DFT results

We ran r²SCAN with the RPA's correction on a neutral C-site vacancy (V_C) in Zr₄C₃ (C2/m) and found that its formation energy of a neutral vacancy of the highest-electronegativity element, including the random phase approximation correction is 1.46 eV.
We ran r²SCAN with the RPA's correction on a neutral C-site vacancy (V_C) in TiNbC₂ (R3̄m) and found that its formation energy of a neutral vacancy of the highest-electronegativity element, including the random phase approximation correction is 0.56 eV.
When a neutral C-site vacancy (v_C) in Ti₃VC₄ (Cmmm) is calculated with r²SCAN with the RPA's correction, the formation energy of a neutral vacancy of the highest-electronegativity element, including the random phase approximation correction is 0.11 eV.
We ran r²SCAN+rVV10 with the RPA's correction on a neutral B-site vacancy (V_B) in MgB₄ (Pnma) and found that its formation energy of a neutral vacancy of the highest-electronegativity element, including the random phase approximation correction is 3.12 eV.
When a neutral C vacancy in Zr5NbC6 (C2/m) is calculated with r²SCAN with the RPA's correction, the formation energy of a neutral vacancy of the highest-electronegativity element, including the random phase approximation correction is 1.17 eV.
When a neutral O-site vacancy (V_O) in BaZnO₂ (P3₁21) is calculated with r²SCAN with the RPA's correction, the formation energy of a neutral vacancy of the highest-electronegativity element, including the random phase approximation correction is 4.80 eV.
When a neutral N-site vacancy (V_N) in MgHf₅N₆ (C2/m) is calculated with r²SCAN with the RPA's correction, the formation energy of a neutral vacancy of the highest-electronegativity element, including the random phase approximation correction is 3.89 eV.
When a neutral O-site vacancy (V_O) in BaZn₂O₃ (Immm) is calculated with r²SCAN with the RPA's correction, the formation energy of a neutral vacancy of the highest-electronegativity element, including the random phase approximation correction is 4.87 eV.
We ran r²SCAN with the RPA's correction on a neutral N-site vacancy (V_N) in ScTiN₂ (R3̄m) and found that its formation energy of a neutral vacancy of the highest-electronegativity element, including the random phase approximation correction is 3.74 eV.
When a neutral C-site vacancy (V_C) in ordered Hf₁.₅Zr₀.₅C (R3̄m) is calculated with r²SCAN with the RPA's correction, the formation energy of a neutral vacancy of the highest-electronegativity element, including the random phase approximation correction is 2.95 eV.
We ran r²SCAN with the RPA's correction on a neutral B-site vacancy (V_B) in β-WB and found that its formation energy of a neutral vacancy of the highest-electronegativity element, including the random phase approximation correction is 0.36 eV.